First-principles data

melilite-type Ba2CuGe2O7(201) slab, outermost layer O, subsurface O, O, O, Ge, Ge and Ba2O by DFT (r2SCAN) => surface energy 0.71 J/m²